Calculated properties

PSY (Pnma, orthorhombic)
functional: DFT-r2SCAN
vibrational frequency with the highest IR intensity: 250 cm^-1
integrated molar absorption coefficient of the strongest IR band: 356 km/mol
IR intensity summed over all modes: 1176 km/mol
max. polar LO freq.: 393 cm^-1

F₁₄K₅V₃ (Cccm, orthorhombic)
functional: r2SCAN+U and HSE06
vibrational frequency with the highest IR intensity: 490 cm^-1
integrated molar absorption coefficient of the strongest IR band: 776 km/mol
IR intensity summed over all modes: 5660 km/mol
max. polar LO freq.: 615 cm^-1

ZrV2Se4 (Cm)
functional: r2SCAN and PBEsol+U
vibrational frequency with the highest IR intensity: 176 cm^-1
integrated molar absorption coefficient of the strongest IR band: 281 km/mol
IR intensity summed over all modes: 1456 km/mol
max. polar LO freq.: 283 cm^-1

BCrNi₂O₅ (Pbam, orthorhombic)
functional: r2SCAN+U and HSE06
vibrational frequency with the highest IR intensity: 1226 cm^-1
integrated molar absorption coefficient of the strongest IR band: 1535 km/mol
IR intensity summed over all modes: 6698 km/mol
max. polar LO freq.: 1357 cm^-1

AlGeO₅Y (Pbam, orthorhombic)
functional: DFT-r2SCAN
vibrational frequency with the highest IR intensity: 486 cm^-1
integrated molar absorption coefficient of the strongest IR band: 1180 km/mol
IR intensity summed over all modes: 6156 km/mol
max. polar LO freq.: 861 cm^-1

wolframite-type MgMoO₄
functional: DFT-r2SCAN
vibrational frequency with the highest IR intensity: 582 cm^-1
integrated molar absorption coefficient of the strongest IR band: 1600 km/mol
IR intensity summed over all modes: 6135 km/mol
max. polar LO freq.: 923 cm^-1

CaSe₃Sr₂ (P-3m1, trigonal)
functional: r2SCAN+rVV10 and r2SCAN
vibrational frequency with the highest IR intensity: 166 cm^-1
integrated molar absorption coefficient of the strongest IR band: 646 km/mol
IR intensity summed over all modes: 1374 km/mol
max. polar LO freq.: 250 cm^-1

NO₂SrTa (Cc, monoclinic)
functional: DFT-r2SCAN
vibrational frequency with the highest IR intensity: 712 cm^-1
integrated molar absorption coefficient of the strongest IR band: 1859 km/mol
IR intensity summed over all modes: 10179 km/mol
max. polar LO freq.: 1017 cm^-1

Zn4O3S (I-42m)
functional: DFT-r2SCAN
vibrational frequency with the highest IR intensity: 327 cm^-1
integrated molar absorption coefficient of the strongest IR band: 1384 km/mol
IR intensity summed over all modes: 3942 km/mol
max. polar LO freq.: 526 cm^-1

B₄CeClH₂O₈ (Cc, monoclinic)
functional: r2SCAN+U and HSE06
vibrational frequency with the highest IR intensity: 1392 cm^-1
integrated molar absorption coefficient of the strongest IR band: 1804 km/mol
IR intensity summed over all modes: 13763 km/mol
max. polar LO freq.: 3652 cm^-1

MgHgS2 (P-4m2)
functional: DFT-r2SCAN
vibrational frequency with the highest IR intensity: 223 cm^-1
integrated molar absorption coefficient of the strongest IR band: 494 km/mol
IR intensity summed over all modes: 1477 km/mol
max. polar LO freq.: 382 cm^-1

Ca4Mg4Fe3H22 (P-43m)
functional: DFT-r2SCAN
vibrational frequency with the highest IR intensity: 892 cm^-1
integrated molar absorption coefficient of the strongest IR band: 6647 km/mol
IR intensity summed over all modes: 26212 km/mol
max. polar LO freq.: 1768 cm^-1

MoSe₄Te₂W₂ (P3m1, trigonal)
functional: r2SCAN+rVV10 and r2SCAN
vibrational frequency with the highest IR intensity: 242 cm^-1
integrated molar absorption coefficient of the strongest IR band: 333 km/mol
IR intensity summed over all modes: 355 km/mol
max. polar LO freq.: 303 cm^-1

B₃BrO₉Sr₅ (C222₁, orthorhombic)
functional: DFT-r2SCAN
vibrational frequency with the highest IR intensity: 1195 cm^-1
integrated molar absorption coefficient of the strongest IR band: 2846 km/mol
IR intensity summed over all modes: 11558 km/mol
max. polar LO freq.: 1354 cm^-1

PPdS (Pbcn, orthorhombic)
functional: r2SCAN+rVV10 and r2SCAN
vibrational frequency with the highest IR intensity: 482 cm^-1
integrated molar absorption coefficient of the strongest IR band: 116 km/mol
IR intensity summed over all modes: 497 km/mol
max. polar LO freq.: 491 cm^-1

PtSe₄Sn (C2/m, monoclinic)
functional: r2SCAN+rVV10 and r2SCAN
vibrational frequency with the highest IR intensity: 134 cm^-1
integrated molar absorption coefficient of the strongest IR band: 188 km/mol
IR intensity summed over all modes: 790 km/mol
max. polar LO freq.: 235 cm^-1

C₂₄H₂₀BNa (I-42m, tetragonal)
functional: r2SCAN+rVV10 and r2SCAN
vibrational frequency with the highest IR intensity: 731 cm^-1
integrated molar absorption coefficient of the strongest IR band: 298 km/mol
IR intensity summed over all modes: 1872 km/mol
max. polar LO freq.: 3196 cm^-1

F₆MgMn (R-3, rhombohedral)
functional: r2SCAN+U and HSE06
vibrational frequency with the highest IR intensity: 612 cm^-1
integrated molar absorption coefficient of the strongest IR band: 1200 km/mol
IR intensity summed over all modes: 2862 km/mol
max. polar LO freq.: 743 cm^-1

BaO₃Sn₂ (C2, monoclinic)
functional: DFT-r2SCAN
vibrational frequency with the highest IR intensity: 430 cm^-1
integrated molar absorption coefficient of the strongest IR band: 938 km/mol
IR intensity summed over all modes: 4028 km/mol
max. polar LO freq.: 695 cm^-1

F₃In (Pm-3m, cubic)
functional: DFT-r2SCAN
vibrational frequency with the highest IR intensity: 549 cm^-1
integrated molar absorption coefficient of the strongest IR band: 720 km/mol
IR intensity summed over all modes: 1007 km/mol
max. polar LO freq.: 628 cm^-1

CrLaO₆Te (P-31c, trigonal)
functional: r2SCAN+U and HSE06
vibrational frequency with the highest IR intensity: 459 cm^-1
integrated molar absorption coefficient of the strongest IR band: 2425 km/mol
IR intensity summed over all modes: 6840 km/mol
max. polar LO freq.: 736 cm^-1

In₂MgO₆Ti (R3, rhombohedral)
functional: DFT-r2SCAN
vibrational frequency with the highest IR intensity: 407 cm^-1
integrated molar absorption coefficient of the strongest IR band: 2322 km/mol
IR intensity summed over all modes: 9747 km/mol
max. polar LO freq.: 707 cm^-1

P₂S₈Sr₃ (R-3c, rhombohedral)
functional: r2SCAN+rVV10 and r2SCAN
vibrational frequency with the highest IR intensity: 564 cm^-1
integrated molar absorption coefficient of the strongest IR band: 1360 km/mol
IR intensity summed over all modes: 3347 km/mol
max. polar LO freq.: 587 cm^-1

CuLiO₄V (Imma, orthorhombic)
functional: r2SCAN and HSE06
vibrational frequency with the highest IR intensity: 631 cm^-1
integrated molar absorption coefficient of the strongest IR band: 2111 km/mol
IR intensity summed over all modes: 5463 km/mol
max. polar LO freq.: 963 cm^-1